DFT results

Calculations on Ti2Fe2Rh2GaAl (space group P-4m2) with BEEF-vdW yield a volume of 13 Å³/atom.